First-principles data

Crystal & Symmetry & Functional & Result \\
\hline
W2PdPt8 & C2/m & r2SCAN & mean atoms-in-molecules (AIM) basin volume for W 12.5 Å³; mean atoms-in-molecules (AIM) basin volume for Pd 14.2 Å³; mean atoms-in-molecules (AIM) basin volume for Pt 16.1 Å³ \\
Ag2Au7Ge2 & Immm & r2SCAN & mean atoms-in-molecules (AIM) basin volume for Ag 15.8 Å³; mean atoms-in-molecules (AIM) basin volume for Au 19.7 Å³; mean atoms-in-molecules (AIM) basin volume for Ge 14.5 Å³ \\
monoclinic SrBiBS4 & P21/m & r2SCAN & mean atoms-in-molecules (AIM) basin volume for Sr 19.2 Å³; mean atoms-in-molecules (AIM) basin volume for Bi 21.1 Å³; mean atoms-in-molecules (AIM) basin volume for B 3.7 Å³; mean atoms-in-molecules (AIM) basin volume for S 27.4 Å³ \\
Rb3Pt2O6 & R-3 & r2SCAN & mean atoms-in-molecules (AIM) basin volume for Rb 26.4 Å³; mean atoms-in-molecules (AIM) basin volume for Pt 13.5 Å³; mean atoms-in-molecules (AIM) basin volume for O 15.2 Å³ \\
monoclinic ordered CaIrIn0.5Ga1.5 & Cm & r2SCAN & mean atoms-in-molecules (AIM) basin volume for Ca 13.8 Å³; mean atoms-in-molecules (AIM) basin volume for Ir 26.4 Å³; mean atoms-in-molecules (AIM) basin volume for In 23.5 Å³; mean atoms-in-molecules (AIM) basin volume for Ga 18.8 Å³ \\
C12H10N2O3 & P-1 & r²SCAN+rVV10 & mean atoms-in-molecules (AIM) basin volume for C 9.9 Å³; mean atoms-in-molecules (AIM) basin volume for H 6.3 Å³; mean atoms-in-molecules (AIM) basin volume for O 15.1 Å³; mean atoms-in-molecules (AIM) basin volume for N 11.0 Å³ \\
Sc2TiCu & P4/mmm & r2SCAN & mean atoms-in-molecules (AIM) basin volume for Sc 13.3 Å³; mean atoms-in-molecules (AIM) basin volume for Ti 26.4 Å³; mean atoms-in-molecules (AIM) basin volume for Cu 23.6 Å³ \\
orthorhombic SrZn2Ga & Amm2 & r2SCAN & mean atoms-in-molecules (AIM) basin volume for Sr 20.6 Å³; mean atoms-in-molecules (AIM) basin volume for Zn 20.6 Å³; mean atoms-in-molecules (AIM) basin volume for Ga 25.2 Å³ \\
tetragonal Fe5GaAl2 & I4/mmm & r2SCAN & mean atoms-in-molecules (AIM) basin volume for Fe 14.1 Å³; mean atoms-in-molecules (AIM) basin volume for Ga 13.5 Å³; mean atoms-in-molecules (AIM) basin volume for Al 8.1 Å³ \\
VSn4 & Im-3m & r2SCAN & mean atoms-in-molecules (AIM) basin volume for V 12.2 Å³; mean atoms-in-molecules (AIM) basin volume for Sn 28.9 Å³ \\
Cr3Ni2Rh6 & P-1 & r2SCAN & mean atoms-in-molecules (AIM) basin volume for Cr 10.1 Å³; mean atoms-in-molecules (AIM) basin volume for Ni 11.4 Å³; mean atoms-in-molecules (AIM) basin volume for Rh 15.1 Å³ \\
tetragonal AmOCl & P4/nmm & r2SCAN & mean atoms-in-molecules (AIM) basin volume for Am 18.1 Å³; mean atoms-in-molecules (AIM) basin volume for O 11.7 Å³; mean atoms-in-molecules (AIM) basin volume for Cl 25.0 Å³ \\
rhombohedral BaPt2Cu & R3m & r2SCAN & mean atoms-in-molecules (AIM) basin volume for Ba 28.2 Å³; mean atoms-in-molecules (AIM) basin volume for Pt 24.8 Å³; mean atoms-in-molecules (AIM) basin volume for Cu 15.7 Å³ \\
monoclinic BaV2F7 & P21/c & r²SCAN+U & mean atoms-in-molecules (AIM) basin volume for Ba 23.6 Å³; mean atoms-in-molecules (AIM) basin volume for V 8.9 Å³; mean atoms-in-molecules (AIM) basin volume for F 13.6 Å³ \\
triclinic C10H9IO2S & P-1 & r²SCAN+rVV10 & mean atoms-in-molecules (AIM) basin volume for C 10.2 Å³; mean atoms-in-molecules (AIM) basin volume for H 6.5 Å³; mean atoms-in-molecules (AIM) basin volume for O 16.4 Å³; mean atoms-in-molecules (AIM) basin volume for S 15.4 Å³; mean atoms-in-molecules (AIM) basin volume for I 46.3 Å³ \\
monoclinic K2Sr3Si3O10 & C2/c & r2SCAN & mean atoms-in-molecules (AIM) basin volume for K 18.0 Å³; mean atoms-in-molecules (AIM) basin volume for Sr 16.8 Å³; mean atoms-in-molecules (AIM) basin volume for Si 2.8 Å³; mean atoms-in-molecules (AIM) basin volume for O 16.6 Å³ \\
tetragonal NbRh4In3 & I4/mmm & r2SCAN & mean atoms-in-molecules (AIM) basin volume for Nb 13.0 Å³; mean atoms-in-molecules (AIM) basin volume for Rh 18.0 Å³; mean atoms-in-molecules (AIM) basin volume for In 15.3 Å³ \\
Hf6ZnGa2 & P-62m & r2SCAN & mean atoms-in-molecules (AIM) basin volume for Hf 18.4 Å³; mean atoms-in-molecules (AIM) basin volume for Zn 20.6 Å³; mean atoms-in-molecules (AIM) basin volume for Ga 22.9 Å³ \\
rhombohedral ScAu6Zn8 & R-3 & r2SCAN & mean atoms-in-molecules (AIM) basin volume for Sc 10.8 Å³; mean atoms-in-molecules (AIM) basin volume for Au 23.3 Å³; mean atoms-in-molecules (AIM) basin volume for Zn 14.4 Å³ \\
Mg3V2Si4O14 & C2/c & r²SCAN+U & mean atoms-in-molecules (AIM) basin volume for Mg 5.6 Å³; mean atoms-in-molecules (AIM) basin volume for V 8.1 Å³; mean atoms-in-molecules (AIM) basin volume for Si 2.7 Å³; mean atoms-in-molecules (AIM) basin volume for O 15.2 Å³ \\
cubic Cs2NaCuF6 & Fm-3m & r2SCAN & mean atoms-in-molecules (AIM) basin volume for Cs 30.2 Å³; mean atoms-in-molecules (AIM) basin volume for Na 8.8 Å³; mean atoms-in-molecules (AIM) basin volume for Cu 7.1 Å³; mean atoms-in-molecules (AIM) basin volume for F 14.3 Å³ \\
monoclinic C10H16N2O3S4 & C2/c & r²SCAN+rVV10 & mean atoms-in-molecules (AIM) basin volume for C 9.6 Å³; mean atoms-in-molecules (AIM) basin volume for H 5.2 Å³; mean atoms-in-molecules (AIM) basin volume for O 15.3 Å³; mean atoms-in-molecules (AIM) basin volume for N 9.7 Å³; mean atoms-in-molecules (AIM) basin volume for S 27.1 Å³ \\
hexagonal VCrP & P-62m & r2SCAN & mean atoms-in-molecules (AIM) basin volume for V 9.5 Å³; mean atoms-in-molecules (AIM) basin volume for Cr 10.3 Å³; mean atoms-in-molecules (AIM) basin volume for P 15.6 Å³ \\
tetragonal Pd12Ag3Sb & P4/mmm & r2SCAN & mean atoms-in-molecules (AIM) basin volume for Pd 15.7 Å³; mean atoms-in-molecules (AIM) basin volume for Ag 15.0 Å³; mean atoms-in-molecules (AIM) basin volume for Sb 16.4 Å³ \\
tetragonal TiPd5Ag2 & I4/mmm & r2SCAN & mean atoms-in-molecules (AIM) basin volume for Ti 9.6 Å³; mean atoms-in-molecules (AIM) basin volume for Pd 16.4 Å³; mean atoms-in-molecules (AIM) basin volume for Ag 15.8 Å³ \\
tetragonal Ba2SrPt2 & P4/mbm & r2SCAN & mean atoms-in-molecules (AIM) basin volume for Ba 28.0 Å³; mean atoms-in-molecules (AIM) basin volume for Sr 28.5 Å³; mean atoms-in-molecules (AIM) basin volume for Pt 37.6 Å³ \\
monoclinic C4H7NO4 & P21 & r²SCAN+rVV10 & mean atoms-in-molecules (AIM) basin volume for C 6.1 Å³; mean atoms-in-molecules (AIM) basin volume for H 3.5 Å³; mean atoms-in-molecules (AIM) basin volume for O 16.4 Å³; mean atoms-in-molecules (AIM) basin volume for N 12.0 Å³ \\
trigonal YMg3Zn8 & P3m1 & r2SCAN & mean atoms-in-molecules (AIM) basin volume for Y 16.3 Å³; mean atoms-in-molecules (AIM) basin volume for Mg 6.9 Å³; mean atoms-in-molecules (AIM) basin volume for Zn 20.6 Å³ \\
rhombohedral Ce6PaS12 & R-3 & r²SCAN+rVV10 & mean atoms-in-molecules (AIM) basin volume for Ce 20.1 Å³; mean atoms-in-molecules (AIM) basin volume for Pa 18.7 Å³; mean atoms-in-molecules (AIM) basin volume for S 30.1 Å³ \\
CaRh2Sn4 & Pnma & r2SCAN & mean atoms-in-molecules (AIM) basin volume for Ca 13.7 Å³; mean atoms-in-molecules (AIM) basin volume for Rh 21.8 Å³; mean atoms-in-molecules (AIM) basin volume for Sn 22.6 Å³ \\
cubic Ra2CePtO6 & Fm-3m & r2SCAN & mean atoms-in-molecules (AIM) basin volume for Ra 25.1 Å³; mean atoms-in-molecules (AIM) basin volume for Ce 14.9 Å³; mean atoms-in-molecules (AIM) basin volume for Pt 12.3 Å³; mean atoms-in-molecules (AIM) basin volume for O 12.8 Å³ \\
orthorhombic Ca2CdP2 & Cmc21 & r2SCAN & mean atoms-in-molecules (AIM) basin volume for Ca 14.5 Å³; mean atoms-in-molecules (AIM) basin volume for Cd 20.8 Å³; mean atoms-in-molecules (AIM) basin volume for P 34.5 Å³ \\